First-principles data

Task: estimate the BEEF-vdW on rev-vdW-DF2 geometries result for an ordered monolayer of the carboxylic acid C12H25NO2 (R-COOH → RCOO* + ½ H2, R = 11-aminoundecyl) on adsorbate-free Ir(111) surface (coverage 3.93 molecules nm⁻², 1 per surface cell) (remark: this kind of calculation missed its lab check; such changes were mostly too negative).
Answer: coating-induced work function change -2.66 eV